Simulation summary

monoclinic Ag8Ga7BO16 (space group C2/m) was studied in r2SCAN, where its optical dielectric constant calculated with r2SCAN equals 5.81.
The (211) surface of Ta4VSi3 (space group I4/mcm) was studied in r2SCAN, where its specific surface energy equals 2.6 J/m^2.
monoclinic Sb4Te3Se3 (space group Cm) was studied in HSE06, where its computed smallest direct gap equals 0.31 eV.
cubic LiPdCdIn (space group F-43m) was studied in r2SCAN, where its incompressibility equals 85 GPa.
orthorhombic CdZn2Te3 (space group Imm2) was studied in r2SCAN, where its optical dielectric constant calculated with r2SCAN equals 7.76.
Within r2SCAN, monoclinic CdZn2Se3 (space group Cc) is found to have a formation energy from the elements of -0.8 eV atom⁻¹.
Within r²SCAN+rVV10, the tetragonal La4PbSb2 (312) surface (space group I-42d) is found to have a specific surface energy of 1.0 J/m^2.
the orthorhombic Mg5Pd6Bi (010) surface (space group Cmmm) was studied in r2SCAN, where its r2SCAN molecular adsorption energy of H2S equals -0.35 eV.
the cubic CoNi3Si8 (111) surface (space group Pm-3m) (NM calculation) was studied in r2SCAN, where its specific surface energy equals 1.3 J/m^2.
Within r²SCAN+rVV10, monoclinic Sc2GeTe4 (space group C2/m) is found to have a crystal elongation from the Wulff construction of 1.13, a flatness of the equilibrium crystal habit of 1.9, a largest {hkl} Wulff area fraction of 44 %, a mean specific surface energy of the Wulff polyhedron of 0.38 J/m^2, a 5 nm particle formation energy of -0.896 eV atom⁻¹ and a sphericity of the Wulff shape of 0.82.
Within r²SCAN+U, the monoclinic Y2FeCrO6 (21-1) surface (space group P21/c) is found to have an ionization potential (IP) of 5.7 eV.
The (110) surface of SrCu2Sb2 (space group P4/nmm) was studied in r²SCAN+rVV10, where its specific surface energy equals 0.8 J/m^2.
Within r2SCAN, G-phase Zr6Ni16Si7 is found to have a formation energy from the elements of -0.8 eV atom⁻¹.
rhombohedral Li7NbO6 (space group R3) was studied in DD-r²SCANH with spin-orbit coupling, where its DD-r²SCANH direct–fundamental gap difference E_g,dir − E_g equals 0.25 eV.
Within r2SCAN, trigonal SrAlSiH (space group P3m1) is found to have a formation energy from the elements of -0.5 eV atom⁻¹.
orthorhombic TaNiB2 (space group Pnma) was studied in r²SCAN+rVV10, where its net spin moment equals 0.0 μB/atom.
Within r2SCAN, Hf5N4 (space group C2/m) is found to have a computed band gap E_g of 0.0 eV.
Within RPBE, the trigonal Ca3Cu2Pb2As4 (0001) surface (space group P-3m1) (remark: on (0001), next to As, Ca and Pb) is found to have a RPBE energy of O2 fragments coadsorbed on neighboring sites of -3.65 eV.
Within HSE06, InNb3O9 (space group P21/m) is found to have a computed band gap E_g of 4.0 eV.
NaCuTiS3 (space group Pnma) was studied in r2SCAN, where its mass density equals 3.47 g/cc, its energy relative to competing phases equals -22 meV per atom and its cohesive energy per atom equals 4.33 eV atom⁻¹.
Within HSE06, orthorhombic CsLuMgTe3 (space group Cmcm) is found to have a computed smallest direct gap of 2.57 eV and a computed band gap including spin-orbit coupling of 2.18 eV.
Within r²SCAN+U, triclinic CuNbO3F (space group P-1) is found to have a formation energy from the elements of -2.3 eV atom⁻¹.
Within r²SCAN+rVV10, Cs5P2I (space group I4/mcm) is found to have a mass density of 4.03 g/cc, an energy relative to competing phases of 9 meV per atom and a cohesive energy per atom of 2.33 eV atom⁻¹.
Within a search for surface states (r²SCAN), tetragonal BaCaTi2O6 (space group P4/mmm) (remark: may differ on a face or cut of like energy; the crystal distorts in a learned potential) is found to have a semilocal-DFT surface bandgap of 2.21 eV.